compound; space group; functional; result
SrNa₄Si₃O₉; R32, No. 155; HSE06; calculated bandgap energy 6.05 eV
SnPdCoSc; F4̄3m, No. 216; r²SCAN; enthalpy of formation -0.61 eV per atom
PdSrP₂O₇; Imma, No. 74; r2SCAN shifted to the HSE06 gap; "calculated energy difference ΔE (absorption onset minus band gap) 2.17 eV; threshold energy for direct absorption of 10 per micrometer 5.29 eV; absorption coefficient at 589 nm from direct transitions 0.00 per μm; η_max of an ideal 0.5 μm thick solar cell (direct transitions only) 0.5 %"
BiU3O4; P4/mmm; r2SCAN+U; "avg. Bader vol. (Bi) 38.8 Å^3; avg. Bader vol. (U) 19.3 Å^3; avg. Bader vol. (O) 12.5 Å^3"
AlHg₂RbSe₄; I222, No. 23; r2SCAN+rVV10; enthalpy of formation -0.78 eV per atom
SnRu₅Ta₄; P4/mmm, No. 123; r²SCAN; "ρλ figure of merit along the worst transport axis 54.8 ×10⁻¹⁶ Ω m²; transport spin polarization 31 %"
Ca₂Cl₂S₂O₈; C2/m, No. 12; r²SCAN; "electric field gradient Vzz at Ca -1.78 ×10²¹ V/m²; EFG asymmetry (Ca) 0.09; Ca NQCC (absolute value) 1.76 MHz; frequency of the uppermost Ca NQR line 0.376 MHz; electric field gradient Vzz at S 1.28 ×10²¹ V/m²; EFG asymmetry (S) 0.97"
RhMnAs; P6̄2m, No. 189; r²SCAN; net spin moment 0.00 μB/atom
Pr₄Na₅Si₄O₁₆F; I4̄, No. 82; r²SCAN; bulk modulus B0 96 GPa
C₁₀H₈Br₂HgN₂S₂; C2/c, No. 15; r2SCAN+rVV10; "electron density-of-states effective mass 4.0 m_e; effective density of states in the conduction band at room temperature 2e+20 per cm³; gap to the next-higher conduction band 0.00 eV; mh 6.6 m_e; mdh* 11 m_e; Nv at room temperature 8.6e+20 per cm³"
Zn₈Ag₆Mg; R3̄, No. 148; r²SCAN; ρλ figure of merit along the worst transport axis 16.3 ×10⁻¹⁶ Ω m²
SnNbS2; P63/mmc; r²SCAN; "Sn 5s electron count per atom (filled states) 1.7; normalized first moment of the occupied Sn 5s projected density of states about EF -6.59 eV; Sn 5p electron count per atom (filled states) 2.1; Nb 4d electron count per atom (filled states) 4.2; S 3p electron count per atom (filled states) 4.4; normalized first moment of the occupied S 3p projected density of states about EF -3.92 eV"
SnSc₂CoO₆; R3, No. 146; r2SCAN+U; calculated bandgap energy 3.41 eV
IrHf₂Ge₂; P4/mbm, No. 127; r²SCAN; volume 17.1 Å^3/atom
Sr₂AlTaO₆ (strontium aluminum tantalate); P4/mmm, No. 123; r²SCAN; enthalpy of formation -3.31 eV per atom
Mo₃KTe₃; P6₃/m, No. 176; r2SCAN+rVV10; "Te 5p electron count per atom (filled states) 4.5; normalized first moment of the occupied Te 5p projected density of states about EF -3.54 eV"